Computed values

compound, case, functional, remark, log10 of the unblocked reaction probability per gas-surface encounter at 300 °C (no blocking by the layer)
the reaction N2H4* → NH2NH* + H* on Ir(211) precovered with 9.1 NH per nm², 1.09 nm² cell, harmonic transition-state theory on RPBE//rev-vdW-DF2, "the layer rearranges into a higher form than its reference, and a lower one may exist; any barrier to entering the layer is left out", -11.6
reaction MoCp(CO)2(NO)* → Mo(CO)2(NO)* + (Cp)* on Mo(110) precovered with 6.8 O per nm², slab area 1.75 × 10⁻¹⁴ cm² per cell, harmonic transition-state theory on RPBE//rev-vdW-DF2, "DFT didn't follow the whole path; the saddle is mainly another motion than the bond's breaking; may be too fast, as any rise to the separated fragments isn't counted", -16.2
conversion of surface-bound CH3CH2OH to surface-bound CH2CH2OH and one H adatom on Ru(0001) with acac preadsorbed at an areal density of 2.5 nm⁻², "1.59 nm² cell, acac: acetylacetonate", harmonic transition-state theory on RPBE//rev-vdW-DF2, any barrier to entering the layer is left out, -16.0